Calculated properties

hcp Ru (21-31) twin boundary, Ti segregant, substituted for the most compressed Ru atom, one solute atom per 0.93 nm² of grain boundary; r²SCAN (remark: this method missed its lab check); segregation energy from a substitutional site in bulk Ru (negative if bound): 0.00 eV